First-principles data

trirutile Cr2WO6 by AM05 (remark: not the ground state) -> DOS near EF (about ±0.4 eV) 0.212 states/eV per atom, spin polarization ratio near the Fermi energy 88.83 %, maximum site-projected spin moment 2.680 Bohr magnetons [experimental value: ordered moment = 2.14 μB (for Cr, 4.2 K)]
tetragonal HfMoGa6 in P4/mmm by HSE06 hybrid DFT -> DOS near EF (about ±0.4 eV) 0.272 states/eV per atom
InB3P2As2 in Amm2, Te substituting for As, 1 in 18 by r2SCAN meta-GGA -> DOS near EF (about ±0.4 eV) 0.116 states/eV per atom
Sr3PtSn3 in P-1, Sb substituting for Sn (next to 1 Pt and 1 Sn), 1 in 12 by optB88-vdW -> DOS near EF (about ±0.4 eV) 0.438 states/eV per atom
tetragonal CsO2 in I4/mmm by DFT-LDA -> DOS near EF (about ±0.4 eV) 1.482 states/eV per atom
orthorhombic YSc4Hf in Amm2 by DFT (PBEsol) -> DOS near EF (about ±0.4 eV) 1.497 states/eV per atom
NbWS2Te2, 2D form by r2SCAN+SOC (remark: doubtful: the cells may differ in a second way, such as a distortion that only some of them made, so their differences needn't come from the stated change) -> DOS near EF (about ±0.4 eV) 0.498 states/eV per atom
tetragonal Zr5BN4 in I4/m, Hf dopant on a Zr site (next to 1 B and 5 N), 1 out of 15 by optB88-vdW -> DOS near EF (about ±0.4 eV) 0.282 states/eV per atom
tetragonal Ta2WAl in P4/mmm, Ge dopant on an Al site, 1 out of 8 by vdW-DF3-opt1 -> DOS near EF (about ±0.4 eV) 0.616 states/eV per atom
Ti3Cr3CN5 in P3m1, P substituting for N (site 1 of 5), 1 in 20 by r2SCAN+rVV10 (remark: not the ground state) -> DOS near EF (about ±0.4 eV) 0.363 states/eV per atom, spin polarization ratio near the Fermi energy 33.57 %, total magnetization of the cell 32.47 Bohr magnetons, maximum site-projected spin moment 2.603 Bohr magnetons
rhombohedral Al2PAs in R-3m by DFT (PBEsol) -> DOS near EF (about ±0.4 eV) 0.327 states/eV per atom
RhPt2Cu4Ni in I4/mmm by r2SCAN meta-GGA -> DOS near EF (about ±0.4 eV) 1.316 states/eV per atom, E_mix (ref. RhPt2Cu5 and RhPt2Ni5, both I4/mmm) 56.39 meV/atom
cubic Pd3Te4 in Fd-3m by vdW-DF3-opt1 -> DOS near EF (about ±0.4 eV) 0.581 states/eV per atom
monoclinic Cu4In in C2/c, Mg dopant on an In site, 1 out of 6 by DFT (PBEsol) -> DOS near EF (about ±0.4 eV) 0.296 states/eV per atom
triclinic LaPdZn11 in P-1 by HISS -> DOS near EF (about ±0.4 eV) 0.270 states/eV per atom
Sc5GeTe5 in P-1 by r2SCAN+SOC -> DOS near EF (about ±0.4 eV) 0.308 states/eV per atom
Pt6Cu5Al in C2/m, Zn substituting for Cu (site 3 of 3), 1 in 15 by mBEEF -> DOS near EF (about ±0.4 eV) 0.559 states/eV per atom
trigonal HfNbMo2N4 in P3m1 by r2SCAN meta-GGA -> DOS near EF (about ±0.4 eV) 0.489 states/eV per atom
trigonal W3MoCrN5 in P3m1, Ta dopant on a W site (site 2 of 3), 1 out of 12 by MS-PBEl -> DOS near EF (about ±0.4 eV) 0.637 states/eV per atom
Heusler TiCu2Al, Ag dopant on a Cu site, 1 out of 16 by r2SCAN+rVV10 -> DOS near EF (about ±0.4 eV) 0.406 states/eV per atom
Co4CN in Fdd2 by DFT (PBEsol) -> DOS near EF (about ±0.4 eV) 0.922 states/eV per atom, E_mix (ref. Co2N and Co2C, both Pnnm) -8.571 meV/atom
tetragonal Cd2InVAs4 in I-4, Mo dopant on a vanadium site, 1 out of 4 by DFT-LDA -> DOS near EF (about ±0.4 eV) 0.290 states/eV per atom
tetragonal SrAu2Ag2 in I4/mmm by HISS -> DOS near EF (about ±0.4 eV) 0.286 states/eV per atom
AuIn2 in Fm-3m, Ag substituting for In, 1 in 16 by HSE12 -> DOS near EF (about ±0.4 eV) 0.278 states/eV per atom